non-crystalline InGaZnO4, O atom (bonded to 3 Ga at 1.83 to 2.11 Å), melt-quench model no. 1, without defects by r2SCAN with semicore states (remark: such values missed their lab check; a learned potential made the glass) -> ¹⁷O quadrupolar coupling constant C_Q 6.07 MHz